Computed values

Crystal  Functional  Minimum Ru(ads)-Ru(surf) bond distance [Å]  Shortest C–Ru bond length between adsorbate and surface [Å]  d(Ru–C) in the adsorbate [Å]  d(C–O) in the adsorbate [Å]
Ru(CO) adsorbed on Ru(0001)  rev-vdW-DF2  2.39  1.99  2.03  1.19